Calculated properties

| crystal | case | method | remark | result |
|---|---|---|---|---|
| clean RuAl(110) | Ru atom (bonded to 6 C, and to 2 Al and 2 Ru of the surface) of intact adsorbed (2,4-dimethylpentadienyl)(ethylcyclopentadienyl)ruthenium, coverage 1.00 per nm² | RPBE ΔSCF on r2SCAN+rVV10 geometries | its lab check passed, but had no case like this; partly dissociated, with a bond stretched by over 18%; its calibration, in a metal, may not carry over; less sure for a transition metal in a compound | core-level Ru 3d5/2 binding energy (from the Fermi level, calibrated to one measured line) 279.57 eV |
| clean Ru(0001) | surface Ru atom (bonded to 9 Ru, and to C of the adsorbate; level with the adsorbate-free surface's top heavy atom) beside intact adsorbed (benzene)(1,3-cyclohexadiene)ruthenium, coverage 0.99 per nm² | r2SCAN ΔSCF on r2SCAN+rVV10 geometries | its lab check passed, but had no case like this; partly dissociated, with a bond stretched by over 18%; at best metastable, as a reacted form is lower | core-level Ru 3d5/2 binding energy (from the Fermi level, calibrated to one measured line) 279.67 eV; core-level Ru 3d5/2 binding-energy shift (relative to the substrate's own line) -0.32 eV; initial-state part of the Ru 3d5/2 shift (relative to the substrate's own line) -0.28 eV; final-state (screening) part of the Ru 3d5/2 shift (relative to the substrate's own line) -0.04 eV |